DFT results

Ba2Nb5V3O12 (Cmmm) | DFT-r2SCAN | bulk modulus: 207 GPa
γ-In2Se3 | Boltzmann equation in r2SCAN+rVV10 | share of the lattice thermal conductivity that is tunnelling between modes at 300 K by the Boltzmann equation in r2SCAN: 12.08 % | ratio of the best direction's lattice thermal conductivity to the worst's at 300 K by the Boltzmann equation in r2SCAN: 1.02 | lattice thermal conductivity in its worst direction at 300 K by the Boltzmann equation in r2SCAN: 1.26 W/(m K) | mean width of the phonons, as a share of their frequency, at 300 K by the Boltzmann equation in r2SCAN: 3.01 % | mean lattice thermal conductivity at 300 K by the Boltzmann equation in r2SCAN: 1.27 W/(m K) [expt.: In2Se3 (α1, hexagonal): thermal conductivity = 1.05 W/(m K) (300 K, lattice part)]
Li2Ti3Pd2CuIn3 (I-4m2), (114) surface | DFT-r2SCAN | surface energy: 1.55 J/m2
HfSeS (R3m) | HSE06+D3 | magnetic moment: 0.00 μB/atom
Ni3Ga2SbO8 (R-3m) | DFT-r2SCAN | volume: 10.8 Å³/atom
LuTiO3 perovskite | Boltzmann equation in r2SCAN+U (remark: without scattering by spins) | ratio of the best direction's lattice thermal conductivity to the worst's at 300 K by the Boltzmann equation in r2SCAN+U: 1.24 | lattice thermal conductivity in its worst direction at 300 K by the Boltzmann equation in r2SCAN+U: 4.09 W/(m K) | mean lattice thermal conductivity in r2SCAN+U at 300 K: 4.49 W/(m K)
LuCuTe2 (P3m1), temperature: 300 | Boltzmann equation in PET-MAD, on a structure that the potential relaxed and DFT didn't | share of the lattice thermal conductivity that is tunnelling between modes at 300 K by the Boltzmann equation in a learned potential: 2.16 % | share of the heat-carrying phonons' scattering that is by four-phonon collisions at 300 K by the Boltzmann equation in a learned potential: 11.3 % | free path beyond which half of the heat is carried at 300 K by the Boltzmann equation in a learned potential: 61.2 nm | lattice thermal conductivity along a at 300 K by the Boltzmann equation in a learned potential: 3.67 W/(m K) | lattice thermal conductivity along b at 300 K by the Boltzmann equation in a learned potential: 3.67 W/(m K) | lattice thermal conductivity along c at 300 K by the Boltzmann equation in a learned potential: 2.66 W/(m K)
Be4Te3Se (P-43m), temperature: 300, mass of: Se, mass: 127.6 | Boltzmann equation in r2SCAN, with Se's mass set to 127.6 | share of the lattice thermal conductivity that is tunnelling between modes at 300 K by the Boltzmann equation in r2SCAN, with one element's mass changed: 0.82 % | share of the heat-carrying phonons' scattering that is by four-phonon collisions at 300 K by the Boltzmann equation in r2SCAN, with one element's mass changed: 6.3 % | free path beyond which half of the heat is carried at 300 K by the Boltzmann equation in r2SCAN, with one element's mass changed: 109.8 nm | lattice thermal conductivity along a at 300 K by the Boltzmann equation in r2SCAN, with one element's mass changed: 49.06 W/(m K) | lattice thermal conductivity along b at 300 K by the Boltzmann equation in r2SCAN, with one element's mass changed: 49.06 W/(m K) | lattice thermal conductivity along c at 300 K by the Boltzmann equation in r2SCAN, with one element's mass changed: 49.06 W/(m K)
Ge3Ir2Te3 (R-3) | DFT-HSE06 | calculated band gap: 0.89 eV
Bi3Rh3O11(111) (Pn-3) | DFT-PBEsol | surface energy: 1.24 J/m2
BaCuScS3(130) (Cmcm) | DFT-r2SCAN | surface energy: 0.46 J/m2
HgTl3(111) (Pm-3m) | DFT-r2SCAN | work function: 3.64 eV
La2SiO5 (P21/c) | DFT-r2SCAN | volume: 14.7 Å³/atom
boron subarsenide (B6As) | a fit to the RPA's screening (on r2SCAN's bands) | inverse range of the screening: 1.43 Å⁻¹
chalcopyrite CdSiAs2 (I-42d), start: r²SCAN, carriers: holes | G0W0 from r2SCAN | hole mass by G0W0, in the lightest direction: 0.18 mₑ | hole mass by G0W0, in the heaviest direction: 0.43 mₑ | assured density-of-states mass of the holes by G0W0: 0.29 mₑ | complexity factor of the holes by G0W0: 1.0 | assured complexity factor of the holes by G0W0: 1.0
NaLiCa4Sb2O2(011) (P2/m) | r2SCAN+rVV10 | surface energy: 0.87 J/m2